At the RPBE level, S impurity at the fcc Rh Σ9 (114)[1-10] symmetric tilt GB (0.82 solutes per nm² of boundary) (remark: the same calculation in r2SCAN missed its lab check) shows a segregation energy at the most favorable segregation site, referenced to the lowest-energy bulk Rh site (negative means segregation is favorable) of -0.87 eV.